Computed values

Q: What does r2SCAN+rVV10, calibrated give for BeSnSb₂ [I4̄2d] (element: Sn)?
A: The isomer shift δ(¹¹⁹Sn) is 1.94 mm/s.

Q: What does r2SCAN, calibrated give for BaZn₂Sn₂ [P4/nmm] (element: Sn)?
A: The isomer shift δ(¹¹⁹Sn) is 2.06 mm/s.